Calculated properties

compound; symmetry; case; method; remark; result
Mg on In's site near the interface of amorphous Al2O3 on bixbyite In2O3(001); -; 3.8 Å into the bixbyite In2O3 from interface 1; r2SCAN; "one site in one model; the same calculation in HSE06 missed its lab check"; (+1/-1) charge-transition level measured from the valence-band top of bixbyite In2O3 0.19 eV
SiH adsorbed on Si-terminated IrSi(011) (axes b < a < c); -; -; optB88-vdW//rev-vdW-DF2; the same calculation in rev-vdW-DF2 missed its lab check; E_f (vs. SiH4(g), H2(g)) -0.81 eV
one Ru atom on free-standing monolayer 1T-PtS2 with two S vacancies, one in each face and as close as they can be; -; where it lands; r2SCAN+rVV10; this method missed its lab check; perpendicular distance from the mid-plane of the sheet 1.49 Å
Cl⁻ production by DEA to gas-phase SeO2Cl with SeO2 as the neutral fragment; -; -; CCSD(T)//ωB97X-D3(BJ); not checked against measurements; minimum energy thermochemically required for the reaction at 0 K -3.07 eV
amorphous In-Ga-Zn-O (In:Ga:Zn = 3:1:1); -; "O atom (bonded to 1 In, 1 Ga and 1 Zn; 3.21 Å from the defect) at an O vacancy holding one H (charge -1; as H on metal; the missing O was bonded to 2 In and 2 Zn; nearest metals Zn at 2.0 Å, In at 2.3 Å, In at 2.4 Å, Ga at 2.5 Å and Zn at 2.6 Å)"; r2SCAN; "not checked against measurements; a learned potential made the glass; it may ionize in a larger cell; metals trap two of the electrons, and in HSE06 such forms are almost never as stable as charge +1; without the cell's charged background, about 0.2 eV higher per unit of positive charge; with the core hole its sign may differ"; "initial-state oxygen 1s core-electron binding energy minus its mean value in the film without defects -0.24 eV; initial-state chemical shift of the O 1s XPS binding energy from the same atom's defect-free value -0.04 eV"
layered hexagonal (held flat) Ga0.75Sc0.25N with O on 12.5% of the anion sites and compensating vacancies on 4.17% of the cation sites; -; stress-free, one quasi-random Ga34Sc12N42O6 cell; HSE06 on r2SCAN+rVV10 geometries; this method missed its lab check; computed VBM–CBM gap (counting any defect levels) 2.9 eV
gas-phase reaction ReCp(CO)2(NH3) → ReCp(CO)2 + NH3; -; -; ωB97M-V//PBE0-D3(BJ); not checked against measurements; "bond dissociation enthalpy at 298 K 157.0 kJ mol⁻¹; free energy change ΔG for the reaction at 298 K, 1 bar 113 kJ mol⁻¹; free energy change ΔG for the reaction at 500 K, 1 bar 83 kJ mol⁻¹; free energy change ΔG for the reaction at 700 K, 1 bar 53 kJ mol⁻¹"
H atom transfer from adsorbed AlH(CH3)2F to the Al-terminated Al3Ta(110) surface, leaving Al(CH3)2F*; -; -; harmonic transition-state theory on optB88-vdW//rev-vdW-DF2; "the same calculation in rev-vdW-DF2 missed its lab check on barriers; an earlier saddle may be higher; no saddle was found on the path"; "log10 of the forward rate constant in s⁻¹ at 200 °C 8.1; log10 of the forward rate constant in s⁻¹ at 300 °C 8.8; log10 of the forward rate constant in s⁻¹ at 400 °C 9.3"
aluminium nitride (AlN); P63mc, no. 186; ordered alloy with arsenic at a site fraction x = 1/8 on the nitrogen sublattice, wurtzite structure, neutral Al8N7As cell of symmetry P3m1, in shear on (10-10) along [-12-10], other stresses relaxed; PBEsol; -; "true (Cauchy) shear stress when sheared by 1.4% 1.31 GPa; true (Cauchy) shear stress when sheared by 3.5% 3.22 GPa; true (Cauchy) shear stress when sheared by 7% 6.18 GPa; true (Cauchy) shear stress when sheared by 10.5% 8.64 GPa; true (Cauchy) shear stress when sheared by 14% 10.3 GPa; true (Cauchy) shear stress when sheared by 17.5% 10.7 GPa"
reaction Rh(acac)* → Rh* + acac* on Al/Rh-terminated RhAl(110); -; acac: acetylacetonate; r2SCAN+rVV10//rev-vdW-DF2; "the same calculation in rev-vdW-DF2 missed its lab check; an earlier saddle may be higher"; energy barrier for the surface reaction from the adsorbed initial state 1.20 eV
volume diffusion of Ga in fcc Au; -; -; r2SCAN; this method missed its lab check; activation energy for migration of the Ga–vacancy pair on Au sites 0.29 eV
α-cristobalite SiO2(101) with single silanols (one OH per surface Si) at 4.9 per nm²; -; reaction O-H* + HfI4 → O-HfI3* + HI (first ligand exchange), 1.63 nm² cell; transition-state theory on ωB97M-V//r2SCAN+rVV10; "r2SCAN+rVV10 missed its lab check on barriers; a lower path may exist; the products lie above the transition state"; "lg(r/s⁻¹) per free surface site, gas → TS, 1 Torr, 400 °C 4.1; lg(k/s⁻¹), adsorbed state → TS, at 100 °C 7.0; lg(k/s⁻¹), adsorbed state → TS, at 200 °C 8.0; lg(k/s⁻¹), adsorbed state → TS, at 300 °C 8.7; lg(k/s⁻¹), adsorbed state → TS, at 400 °C 9.2"
otherwise H-covered Si(001)-2×1; -; band of the Sb-H stretch of SbH2 bonded to Ge (2 modes per cell) at the reacting site after the step SbH3(g) → SbH2* + H* (at the two atoms of one dimer (bare Ge and bare Ge)), 2.4 nm² cell; rev-vdW-DF2; the product may have lower forms; intensity-weighted mean harmonic frequency 1847 cm⁻¹
amorphous In-Ga-Zn oxide (In:Ga:Zn = 3:1:2); -; "O atom (of a hydroxyl; neighbours Zn at 1.94 Å (which has 4 O), In at 2.13 Å (4 O); H at 1.023 Å; 1.02 Å from the defect) at interstitial H (charge -1; as a hydroxyl; nearest metals Zn at 2.5 Å, Ga at 2.6 Å, Zn at 2.6 Å, Zn at 2.6 Å and In at 2.7 Å)"; HSE06 ΔSCF on r2SCAN geometries; "a learned potential made the glass; it may ionize in a larger cell; metals trap two of the electrons, and in HSE06 such forms are almost never as stable as charge +1; includes a lasting rearrangement of the glass; without the cell's charged background, about 0.2 eV higher per unit of positive charge"; O 1s core-level binding energy shift relative to the O average in the defect-free film 0.37 eV
lone Y atom on a substrate-free pristine 1H-WS2 single layer; -; -; RPBE on r2SCAN+rVV10 geometries; the same calculation in r2SCAN+rVV10 missed its lab check; "binding strength at the deepest site, measured from the isolated atom (positive if bound) 1.23 eV; energy at the top of the pass-through barrier, relative to the atom far from the sheet 4.72 eV"
the intermediate in the aqueous cleavage of the Ga-O bond of Ga(OH)2(H2O)-OGa(OH)2(H2O) (a cluster model of Ga2O3) by H3PO4; -; "3 further explicit waters, etchant at 1 mol/L, a path on which the metal first binds the new group; at this point: with the bond whole and a new group other than water on the metal"; B3LYP-D4/C-PCM; -; length of the Ga–O bond to the leaving group 1.988 Å